Hf1 O10 Sc4 Zr1 in Amm2, No. 38 | MACE-MPA-0+D3(BJ) (machine-learned potential) | formation energy -3.73 eV/atom
O4 V1 W1 in Pmn2₁, No. 31 | rSCAN (remark: doubtful: it includes the strain energy of another functional's geometry) | formation energy -2.41 eV/atom
Ca4 Mn2 O11 Sc2 in P4/mmm, No. 123 | DFT-PBE (remark: not the ground state) | formation energy -2.60 eV/atom
O6 Sn1 Sr2 Ti1 in I4/m, No. 87 | DFT-PBE | formation energy -2.66 eV/atom
ZrVMnOs in F-43m | SevenNet-0 (machine-learned potential) | formation energy -0.19 eV/atom
Al1 Ga1 In2 O6 in R3, No. 146 | SevenNet-l3i5 (machine-learned potential) | formation energy -1.93 eV/atom
VSe (vanadium monoselenide) in P6₃/mmc, No. 194 | DFT-PBEsol | formation energy -0.51 eV/atom
Bi1 I1 P1 Ta1 in P3m1, No. 156 | DFT-PBE (remark: doubtful: it includes the strain energy of another functional's geometry) | formation energy 0.19 eV/atom
B2 CoFe | DFT (LDA) | formation energy 0.02 eV/atom
RbLi2PbSe4 in I4mm | PET-OMat-S (machine-learned potential) | formation energy -0.79 eV/atom
Nb1 Ta1 W2 in C2/m, No. 12, 67% unlike-species pairs, C2/m ordering | DFT (LDA) (remark: doubtful: it includes the strain energy of another functional's geometry) | formation energy -0.07 eV/atom
BaCd in Pm-3m | RPBE | formation energy -0.34 eV/atom
Cu1 N2 Rb1 V1 in P4̄m2, No. 115 | DFT-PBE (remark: doubtful: it includes the strain energy of another functional's geometry) | formation energy -0.22 eV/atom
Al2 As3 Ga2 Sb1 in P4̄m2, No. 115 | SCAN | formation energy -0.37 eV/atom
Ga2Al3P2As3 in Cm | DFT-PBE | formation energy -0.47 eV/atom
Ba₂FeTaO₆ (barium iron tantalate) in P4/mmm, No. 123 | DFT-PBE (remark: not the ground state) | formation energy -2.59 eV/atom
Li1 Nb2 O6 Rb1 in R3, No. 146 | DFT (LDA) (remark: doubtful: this method may have relaxed the cell to another structure than the given one) | formation energy -2.88 eV/atom
Al1 In1 Sb2 in P3m1, No. 156 | SCAN (remark: doubtful: it includes the strain energy of another functional's geometry) | formation energy -0.17 eV/atom
Hf1 Nb1 O8 Ti2 in Pmmm, No. 47 | revTPSS (remark: doubtful: it includes the strain energy of another functional's geometry) | formation energy -2.97 eV/atom
C1 Ge3 Sn4 in P4̄3m, No. 215 | LAK (remark: doubtful: it includes the strain energy of another functional's geometry) | formation energy 0.44 eV/atom
SrTiNi2Sb2 in R3m | DFT-PBEsol | formation energy -0.63 eV/atom
Ti4InAlN2 in P-6m2 | DFT-PBEsol | formation energy -1.26 eV/atom
Ta2Zr2C3Si in R3m | PET-OMAD-S (machine-learned potential) | formation energy -0.76 eV/atom
Cl2 Cu1 F2 Sc1 in P4mm, No. 99 | SevenNet-l3i5 (machine-learned potential) (remark: doubtful: it includes the strain energy of another functional's geometry) | formation energy -2.20 eV/atom